formula & symmetry & case & theory & remark & result \\
\hline
aqueous reaction CH3COOH + In(OH)2(PH2)(H2O) → In(OH)2(OC(O)(CH3))(H2O) + PH3 & - & 1 mol dm⁻³ in pure water, undissociated forms, no explicit solvent & LC-ωPBE-D3(BJ)/SMD//B3LYP-D4 & checked against only a few measurements & reaction free energy at 25 °C -2.8 kJ mol⁻¹ \\
reaction Mo(CH2CHCH2)Cp(CO)2* → Mo(CH2CHCH2)(CO)2* + (Cp)* on Mo(110) & - & - & optB88-vdW//rev-vdW-DF2 & this method puts whole depositions too far uphill & reaction energy with each species adsorbed separately -0.49 eV \\
isolated Al⁰–Sr⁰ atom pair & - & zero of energy at infinitely separated atoms, lowest electronic state obtained & scalar-relativistic Hartree-Fock & not checked against measurements & E$_{int}$ at R = 1.1 Å 78.68 eV; E$_{int}$ at R = 1.2 Å 55.61 eV; E$_{int}$ at R = 1.3 Å 39.17 eV; E$_{int}$ at R = 1.4 Å 27.83 eV; E$_{int}$ at R = 1.5 Å 20.05 eV; E$_{int}$ at R = 1.6 Å 14.68 eV \\
AlH$_3$ adsorbed on the Al-terminated Al$_3$Ti(110) surface & - & - & r²SCAN+rVV10//rev-vdW-DF2 & the same calculation in rev-vdW-DF2 missed its lab check on binding energies & free energy of adsorption with harmonic vibrational contributions at 200 °C and 10 Pa -0.97 eV; free energy of adsorption with harmonic vibrational contributions at 300 °C and 10 Pa -0.72 eV; free energy of adsorption with harmonic vibrational contributions at 400 °C and 10 Pa -0.48 eV \\
a-In-Ga-O (cation ratio In:Ga = 1:1) & - & O atom (bonded to 3 In and 1 Ga; 3.00 Å from the defect) at an O vacancy holding two H (charge +2; as one H on metal and a hydroxyl; the missing O was bonded to 1 In and 2 Ga; nearest metals In at 2.0 Å, Ga at 2.2 Å, Ga at 2.2 Å, Ga at 3.2 Å and In at 3.3 Å) & r2SCAN & not checked against measurements; a learned potential made the glass; the structure isn't a minimum in HSE06; without the cell's charged background, about 0.2 eV higher per unit of positive charge; with the core hole its sign may differ & initial-state oxygen 1s core-electron binding energy minus its mean value in the film without defects -0.40 eV; ΔE$_B$(O 1s, initial state) with respect to the same site in the defect-free cell -0.08 eV \\
zinc blende Al0.75Sc0.25N with Be on 4.17% of the cation sites and O on 4.17% of the anion sites & - & stress-free, one quasi-random Al34Sc12Be2N46O2 cell & HSE06 on r²SCAN+rVV10 geometries & not checked against measurements & energy above the wurtzite phase 105.2 meV per formula unit \\
BHBr2 adsorbed on W(110) & - & - & detailed balance with unit sticking on optB88-vdW//rev-vdW-DF2 & the same calculation in rev-vdW-DF2 missed its lab check on binding energies; some starts fell apart, so it may be short-lived & log₁₀ of the desorption rate coefficient in s⁻¹ at 200 °C -11.0; log₁₀ of the desorption rate coefficient in s⁻¹ at 300 °C -6.1; log₁₀ of the desorption rate coefficient in s⁻¹ at 400 °C -2.7 \\
ZnInGaO4 & R3m & Li on In's site, ordered model, charge -2 & PBEsol & - & shortest Li–O distance around Li (×3) 2.23 Å; lithium–oxygen separation for the 4th to 6th closest neighbouring oxygen atoms 2.27 Å \\
ZrSi$_2$ & Cmcm & point defect P$_{Si}$, 4c silicon site, first neighbor another silicon atom 2.39 Å away & RPBE & not checked against measurements & defect formation energy relative to the lowest-energy P site at the Zr-rich limit where a native defect becomes spontaneous 0.00 eV; defect formation energy relative to the lowest-energy P site at the Si-rich limit where a native defect becomes spontaneous 0.01 eV; formation energy relative to the most stable P site, at the midpoint of the chemical potential range 0.00 eV \\
amorphous multicomponent oxide with In, Ga and Zn cations in a mole ratio of 3:1:1 & - & O atom (bonded to 4 In; 3.54 Å from the defect) at an O vacancy holding two H (charge 0; as two H on metals; the missing O was bonded to 3 In; nearest metals In at 2.0 Å, In at 2.2 Å, In at 2.5 Å, Zn at 2.6 Å and In at 3.6 Å) & r2SCAN & such values missed their lab check; a learned potential made the glass; the sign means little, as η is near 1 & ¹⁷O quadrupolar coupling constant C_Q -2.42 MHz; quadrupolar asymmetry parameter η$_Q$ 0.93 \\
gaseous CuCp2 & - & name: bis(cyclopentadienyl)copper & binary-encounter-Bethe (BEB) theory on Hartree-Fock orbitals with an ωB97M-V threshold & not checked against measurements; its ionization threshold is unsure; Hartree-Fock's electronic state may differ from DFT's & total EI cross section (50 eV) 22.5 Å²; total EI cross section (70 eV) 23.9 Å²; total EI cross section (100 eV) 23.5 Å²; total EI cross section (200 eV) 19.0 Å²; total EI cross section (500 eV) 11.5 Å²; total EI cross section (1000 eV) 7.11 Å² \\
the gas-phase ligand exchange SiBr4 + AlH3 → SiHBr3 + AlH2Br & - & - & r²SCAN-D4//ωB97X-D3(BJ) & not checked against measurements & singlet TS enthalpy at 298 K with respect to the isolated reactants (step 1 of 2) -3.7 kJ mol⁻¹ \\